Calculated properties

At the r²SCAN+U level, Mg6 Mn1 O9 V2 (space group No. 12) shows a net magnetization of 0.00 μB per atom.